Simulation summary

Q: What does PET-OMAD-S (machine-learned potential) give for WC-type niobium(III) nitride (P-6m2) (+2% isotropic strain within the (11-20) plane)?
A: The energy relative to the unstrained cell is 16.91 meV/atom and the mean in-plane stress, positive in tension is 12.36 GPa.